With HSE06, we obtain for a defect pair of a hydrogen interstitial defect and a hydrogen interstitial defect in polar orthorhombic HfO2 [#29] (most stable geometry for each charge state) (remark: the pair may not be bound; not checked against measurements) a transition level above valence band (+2/0) of 3.83 eV, a pressure coefficient of the transition level's height above the valence band (+2/0) of 4 meV/GPa and a pressure coefficient of the transition level's depth below the conduction band (+2/0) of 5 meV/GPa.
With r2SCAN + harmonic transition-state theory, we obtain for an O vacancy near the interface of amorphous Al2O3 on amorphous InGaZn4O7 (0.7 Å into the amorphous Al2O3 from interface 1, total charge +1, reaction: H in the O vacancy → the vacancy + H on a nearby anion) (remark: one path at one site in one model; the products have a lower arrangement; only H's modes are counted; no tunnelling; not checked against measurements) a kinetic isotope effect on the reverse rate, hydrogen over deuterium (at 125 °C) of 4.1 and a kinetic isotope effect on the reverse rate, hydrogen over deuterium (at 400 °C) of 2.3.
With ωB97X-D3(BJ), we obtain for the transition state of the gas-phase ligand exchange Ni(CH2CHCH2)Cp + Si2H6 → NiHCp + CH2CHCH2SiH2SiH3 (triplet path) a Ni-C distance (breaking bond) of 2.13 Å, a Ni-C Mayer bond order (breaking bond) of 1.04, a Si-H distance (breaking bond) of 1.81 Å, a Si-H Mayer bond order (breaking bond) of 0.36, a Ni-H distance (forming bond) of 1.59 Å and a Ni-H Mayer bond order (forming bond) of 0.56.
With r2SCAN+rVV10, we obtain for monoclinic (P21/c) ZrO2 with Al on 12.5% of the cation sites, Si on 6.25% of the cation sites and compensating vacancies on 3.12% of the O sites (stress-free, one quasi-random Zr26Al4Si2O62 cell) (remark: not checked against measurements) a Hill bulk modulus of 179 GPa and a Hill shear modulus of 74 GPa.
With rev-vdW-DF2, we obtain for O(ads) on the Al-terminated (110) face of Al3Ta (least tightly bound of 3 adsorbed O per cell (4.3 per nm²), on its energetically most favorable site, with the others kept on the surface) a vibrational frequency of O in the fixed host (lowest of three modes) of 373 cm⁻¹, a vibrational frequency of O in the fixed host (middle of three modes) of 510 cm⁻¹ and a vibrational frequency of O in the fixed host (highest of three modes) of 568 cm⁻¹.
Calculations on an O atom (bonded to 4 Zn at 1.88 to 1.99 Å) in amorphous In-Zn oxide (In:Zn = 1:1) (defect-free, quenched sample 3) with r²SCAN (remark: such values missed their lab check; a learned potential made the glass) yield a quadrupole coupling C_Q of ¹⁷O of 1.63 MHz and a field-gradient asymmetry η of 0.08.
With r2SCAN+rVV10, we obtain for trimethyl(pyrrolidino)silane adsorbed on α-cristobalite SiO2(101) with 4.9 single silanols per nm² (coverage 0.61 per nm², intact) a deformation energy of the surface of 0.33 eV, a deformation energy of the adsorbate of 0.07 eV, an interaction energy of the deformed adsorbate and surface of -1.48 eV and a nonlocal dispersion term of the adsorption energy of -0.44 eV.
With RPBE//r2SCAN+rVV10, we obtain for the reaction HCl(g) → Cl(surface) + 1/2 H2(g) on initially bare GaAs(110), after adsorbing 1.5 Cl per nm² (1.35 nm² cell) (remark: r2SCAN+rVV10 missed its lab check on metals) a mean reaction energy (from zero up to this coverage) of -0.37 eV.
Calculations on Zn in place of one Si atom in the top plane of the Ru/Si-terminated CsCl-type RuSi(110) surface with r2SCAN+rVV10 on rescaled rev-vdW-DF2 geometries (remark: the same calculation in rev-vdW-DF2 missed its lab check on pure metals) yield a substitution energy (Zn taken from solid Zn, Si returned to solid Si) of 0.57 eV and a segregation energy (from the like site 4.2 Å deep, negative if this site is favored) of -0.11 eV.
Calculations on an In atom (neighbours O at 2.14, 2.18, 2.22, 2.23, 2.27 and 2.51 Å; nearest metal Ga at 2.97 Å; 5.29 Å from the defect) at an O vacancy (charge +1; the missing O was bonded to 1 Ga and 2 Zn; nearest metals Ga at 1.8 Å, Zn at 2.0 Å, Zn at 2.2 Å, Zn at 3.0 Å and Ga at 3.6 Å) in low-density a-InGaZnO4 (ρ = 5.24 g/cm³) with LAK on r2SCAN geometries (remark: not checked against measurements; a learned potential made the glass; the isotropic part lacks core polarization; this form is never the stable one in HSE06) yield an isotropic ¹¹⁵In hyperfine coupling of 47.6 MHz, a principal ¹¹⁵In hyperfine value (smallest in size) of 46.8 MHz, a principal ¹¹⁵In hyperfine value (middle in size) of 47.1 MHz and a principal ¹¹⁵In hyperfine value (largest in size) of 48.8 MHz.
With HSE06, we obtain for a defect pair of a missing lanthanum atom and a missing oxygen atom in hexagonal La2O3 [#164] (charge -2, spin 1/2, on the O site with 4 La at a mean 2.39 Å, about Cs symmetry, nucleus: O with 6 La at 2.65 to 2.88 Å, 5.11 Å from the atom with the most spin) an isotropic ¹⁷O hyperfine coupling a of -3.21 MHz, an axial ¹⁷O hyperfine coupling b (A∥ = a + 2b) of -1.31 MHz, a quadrupole coupling eQVzz/h of ¹⁷O of 0.85 MHz, a field-gradient asymmetry η of 0.68, a net spin on the atom (in its Voronoi cell) of 0.034 electrons and a net p spin on the atom (in its PAW sphere) of 0.003 electrons.
Calculations on an Ni atom dissolved interstitially in amorphous Al2O3 (charge state q = 0, arithmetic mean over cells) with HSE06 on r2SCAN geometries (remark: not checked against measurements; a learned potential made the glass; an electronic state is unsure) yield a barrier to migrate 10 Å from its lowest site of 2.07 eV.
With r2SCAN-D4//ωB97X-D3(BJ), we obtain for the gas-phase dissociative ionization e⁻ + GeMeCl3 → GeCl3⁺ + CH3 + 2 e⁻ (remark: not checked against measurements) a thermochemical threshold energy at 0 K of 11.65 eV.
Calculations on Al in fcc Ir (at the Σ3 (111)[1-10] coherent twin STGB) (solute in place of Ir, solute density per area 1.3 nm⁻²) with PBEsol+SOC + Landauer transport (remark: the same calculation in r2SCAN missed its lab check on pure metals' clean boundaries; may not be converged) yield a specific resistance added to the clean boundary's of 0.104 fΩ m², a specific resistance of 0.241 fΩ m², a mean electron reflection probability of 30.4 % and a Landauer conductance per area of 1.262 ×10¹⁵ S/m².
With ωB97M-V//r2SCAN+rVV10, we obtain for the reaction [C4H10O3Si]H* + HfCl4 → [C4H10O3Si]HfCl3* + HCl at a full inhibitor layer of butyltrihydroxysilane (bound by Si(nBu)(OH)3 + NH2* → SiC4H11O3* + NH3; 3.4 per nm²) on a-Si3N4 surface bearing 4.3 NH2 groups and 4.3 NH groups per nm² (A = 1.16 nm² per cell) (remark: not checked against measurements; from a constrained structure, not a true saddle; its edge-sharing tetrahedra may be unusually reactive; one patch of a glass that a learned potential made; the slab has a lower form; the top may be a constrained point on the way into the layer) a transition-state energy (relative to the separated reactants) of -0.60 eV.
Calculations on tetrakis(dimethylamido)hafnium adsorbed on a full inhibitor layer of trimethylamine (bound by NMe3 → C3H8N* + ½ H2; 3.2 per nm²) on bare Ru(0001) (1.57 nm² cell) with r2SCAN+rVV10 (remark: not checked against measurements) yield a molecular adsorption energy (negative if bound) of -0.82 eV.
With r2SCAN-D4//ωB97X-D3(BJ), we obtain for the gas-phase ion-pair formation e⁻ + Si(NEtMe)(OMe)2 → Si(NEtMe)(OMe)⁺ + OCH3⁻ + e⁻ (remark: not checked against measurements) a thermochemical threshold energy at 0 K of 9.04 eV.
Calculations on the aqueous conversion of [Cu(NH3)3(H2O)2]²⁺ (square pyramidal, doublet) to [Cu(NH3)3(H2O)]²⁺ (square planar, doublet) (balanced by liquid water) with LC-ωPBE-D3(BJ)/SMD//B3LYP-D4 with no outer waters (remark: not checked against measurements) yield a standard Gibbs energy change at 25 °C of 4.1 kJ/mol.
Calculations on the gas-phase dissociation MoO2Cl(OEt) → MoOCl(OEt) + O with PBE0-D3(BJ)//ωB97X-D3(BJ) (remark: not checked against measurements) yield a bond dissociation energy at 0 K of 6.12 eV.
Calculations on H_i defect in amorphous In-Ga-Zn oxide, cation ratio In:Ga:Zn = 1:1:2 (sample #4, 162 atoms) with r2SCAN + transition-state theory (remark: a learned potential made the glass; the activation energy is too high, to judge by measurements) yield a log10 of the defect's diffusivity in cm²/s (charge +1, at 100 °C) of -20.3, a log10 of the defect's diffusivity in cm²/s (charge +1, at 200 °C) of -16.3, a log10 of the defect's diffusivity in cm²/s (charge +1, at 300 °C) of -13.7 and a log10 of the defect's diffusivity in cm²/s (charge +1, at 400 °C) of -11.9.
With optB88-vdW//r2SCAN+rVV10, we obtain for bis(ethylbenzene)molybdenum adsorbed on a-Al2O3 (7.2 OH/nm²) (A = 2.22 nm² per cell) (remark: not checked against measurements; one patch of a glass that a learned potential made; the slab has a lower form) a molecular adsorption energy (negative if bound) of -1.32 eV.
With r²SCAN, we obtain for Co on Zr's site in Al3Zr [I4/mmm] (D023 structure) (remark: not checked against measurements; it's magnetic in only some functionals) a formation energy relative to that of Co's most stable site (extreme Al-rich limit, where a native defect costs no energy) of 0.00 eV, a formation energy relative to that of Co's most stable site (extreme Zr-rich limit, where a native defect costs no energy) of 2.91 eV and a formation energy relative to that of Co's most stable site (chemical potentials midway between their two extremes) of 1.04 eV.
Calculations on a Pca2_1 Hf0.5Zr0.5O2 (011) slab in vacuum (7 cation layers) (polarization along the c axis, alternating Hf/Zr layers, bare surfaces) with one-shot HSE06 on r2SCAN+rVV10 orbitals and geometries (remark: not checked against measurements; includes the effect of the field from its faces' net charge; it may have no barrier to the lower form; only metastable) yield an excess energy per surface area (mean of both faces, relative to the crystal) of 1.655 J/m² and an energy relative to the bulk monoclinic (P21/c) phase of 619.1 meV per cation.
Calculations on dissociative electron ionisation of an isolated CrO2Cl molecule into CrOCl⁺, atomic oxygen and 2 outgoing electrons with PBE0-D3(BJ)//ωB97X-D3(BJ) (remark: not checked against measurements; the double hybrid and the other functionals disagree; a ground state's spin is unsure) yield a thermochemical threshold energy at 0 K of 13.48 eV.
Calculations on the reaction SiH2Cl* → SiHCl* + H* (decomposition of an adsorbed fragment; the group's H moves to a surface Si atom that is two bonds from its site, and its Si atom bonds to a surface Si atom that is bonded to its site) at two neighbouring rebonded atoms at a step's foot (Si-SiH2Cl and Si-Cl) on stepped Si(001)-(2×1) (rebonded SB steps, otherwise clean) (A = 4.73 nm² per surface cell) with HSE06-D3(BJ)//r2SCAN+rVV10 (remark: r2SCAN+rVV10 missed its lab check on barriers; a bare dimer is flat rather than buckled in some state; the steps were kept buckled, though a level form with spins is lower in some methods) yield an activation barrier of 0.79 eV, a reverse barrier of 1.51 eV and an overall barrier (largest rise from any state to a later one) of 0.79 eV.
With ωB97X-D3(BJ), we obtain for gaseous Co(tmeda)⁻ (triplet, in loosely held pieces, anion of: (tetramethylethylenediamine)cobalt) a Hirshfeld charge on the Co atom of -0.81 e and a Hirshfeld spin population on the Co atom of 2.01.
With HSE06, we obtain for La on Hf's site in a stack of monoclinic HfO2(010) between Mo(110) electrodes with 5.6 more O per nm² (5.3 Å from the electrode's outer plane at interface 1, in the monoclinic HfO2, at a site bonded to 7 O, 9.4×10¹³ per cm²) (remark: one site in one model; a hybrid's energy for a metal is a doubtful reference; not checked against measurements) a formation energy at the electrode's Fermi level (against double hcp La and hcp Hf) of 1.02 eV.
Calculations on interstitial H in the GeO2/Ge(001) interface region (1.7 Å into the amorphous GeO2 from interface 1, bonded to 1 O at charge +1, bonded to 1 H at charge -1, Fermi level at the VBM of Ge, against H2 molecules) with HSE06 (remark: one site in one model; its rebonding leaves an atom further out short of a bond; the defect moves or rebonds away from this site; its depth differs with its charge; not checked against measurements) yield a formation energy (charge -1) of 0.84 eV.
With scalar-relativistic r2SCAN, we obtain for a pair of neutral Ir and Pt atoms in vacuum (lowest state found, referenced to the free atoms) (remark: not checked against measurements; lacks spin-orbit coupling, which matters here) an interaction energy (1.8 Å apart) of 1.907 eV, an interaction energy (2 Å apart) of -2.388 eV and an interaction energy (2.2 Å apart) of -3.749 eV.
With PBEsol, we obtain for a single Mo adatom on the W(110) surface alloy with 25 at.% Mn in the outermost layer (remark: the added element's arrangement is assumed) a distance to the nearest Mn atom (at its lowest site) of 2.18 Å, a height above the clean surface's outermost atom (at its lowest site) of 1.58 Å, a Bader charge (at its lowest site) of -0.05 e and a magnitude of its Hirshfeld spin moment (at its lowest site) of 0.01 μB.
Calculations on an inhibitor layer of trimethylamine (bound by NMe3 → C3H8N* + ½ H2) on bare TiN(100) (1.78 nm² cell) with RPBE//r2SCAN+rVV10 (remark: r2SCAN+rVV10 missed its lab check on layers' densities and losses; its electronic state is in doubt; this layer may not form) yield a reaction energy per added molecule (from 0 to 0.6 per nm²) of 0.84 eV, a reaction energy per added molecule (from 0.6 to 1.1 per nm²) of 0.82 eV, a reaction energy per added molecule (from 1.1 to 1.7 per nm²) of 0.84 eV, a reaction energy per added molecule (from 1.7 to 2.2 per nm²) of 0.84 eV, a reaction energy per added molecule (from 2.2 to 2.8 per nm²) of 1.15 eV and a reaction energy per added molecule (from 2.8 to 3.4 per nm²) of 2.15 eV.
Calculations on the reaction Mo(CO)6 → Mo(CO)5* + CO* at a full inhibitor layer of trimethoxy(phenyl)silane (bound by SiPh(OMe)3 → SiC9H13O3* + ½ H2; 1.3 per nm²) on clean Mo(110) surface (A = 1.54 nm² per cell) with rev-vdW-DF2//r2SCAN+rVV10 (remark: not checked against measurements) yield a reaction energy (from the separated reactants to the adsorbed products) of -3.31 eV.